When Bi$_{2}$ZnSnO$_{6}$ (P2$_{1}$/c, No. 14) is calculated with r2SCAN, the m$_{e}$*[010] is 0.80 m₀, the electron effective mass m$_{e}$* at 7° from a is 0.83 m₀ and the electron mass 7° off the ab-plane normal is 1.1 m₀.